DFT results

r²SCAN gives As replacing Sn (As_Sn) in Zr6IrSn2 in P-62m (1 of 6 replaced) an a-axis length of 7.938 Å, a unit-cell parameter c of 3.576 Å, a mean distance between the dopant and its 9 nearest neighbours of 2.906 Å and a change in average atomic volume of -1.505 %.

r²SCAN predicts that Bi substituting for In in D019 Ti3In in P63/mmc (1 in 6) has an a-axis length of 5.912 Å, a unit-cell parameter c of 4.775 Å, a mean distance between the dopant and its 12 nearest neighbours of 2.973 Å and a change in average atomic volume of 0.492 %.

GGA-PBEsol predicts that Sb replacing Ge (Sb_Ge) in MnGe2 in I4/mcm (1 of 16 replaced) has an a-axis length of 5.890 Å, a unit-cell parameter c of 4.970 Å, a mean distance between the dopant and its 15 nearest neighbours of 2.946 Å and a change in average atomic volume of 1.948 %.

r²SCAN predicts that Te replacing Br (Te_Br) (site 3 of 5) in Li4CuBr5 in R3m (1 of 15 replaced) has an a-axis length of 4.104 Å, a unit-cell parameter c of 50.91 Å, a mean distance between the dopant and its 4 nearest neighbours of 2.538 Å and a change in average atomic volume of 1.619 %.